Computed values

| Formula | Symmetry | System | Functional | Remark | Result |
|---|---|---|---|---|---|
| m-hafnium(IV) oxide | - | point defect Pd_Hf, net magnetization 1 μB (q = -1), 0 μB (q = -2), metastable geometry for q = -1 | HSE06 | the carrier changes its orbital on the way; such barriers missed their lab check, and real ones can be far lower | activation barrier for capture of an electron at charge -1, Marcus model 1.06 eV |
| diamond cubic Si | Fd-3m | interstitial Ta, net spin 3 μB at charge +2 and 2 μB at charge +1 | r2SCAN | the spin is unsure; such barriers missed their lab check, and real ones can be far lower | activation barrier for capture of an electron at charge +2, Marcus model 1.69 eV; classical barrier for hole capture at charge state +1 (configuration-coordinate diagram) 0.00 eV; Marcus barrier for hole capture in charge state +1 0.00 eV |